NH2/NH-terminated amorphous Si3N4 (4.3 NH2/nm², 4.3 NH/nm²), reaction [C2H3O2]* + Hf(NEtMe)4 → NEtMe* + [C2H3O2]Hf(NEtMe)3 (Hf(NEtMe)4 = tetrakis(ethylmethylamido)hafnium) at a full inhibitor layer of acetic acid (bound by AcOH + NH2* → C2H3O2* + NH3; 4.3 per nm²), less one molecule per cell,, at a gas pressure of 10 Pa, in a 1.16 nm² simulation cell / transition-state theory on r2SCAN+rVV10 (remark: not checked against measurements; crowded by its periodic images; from a constrained structure, not a true saddle; its edge-sharing tetrahedra may be unusually reactive; one patch of a glass that a learned potential made; the slab has a lower form; with estimated vibrations) / log10 of the net rate per site in s⁻¹ at 150 °C, ignoring competing reactions: -17.5 / log10 of the net rate per site in s⁻¹ at 250 °C, ignoring competing reactions: -15.2 / log10 of the net rate per site in s⁻¹ at 350 °C, ignoring competing reactions: -13.6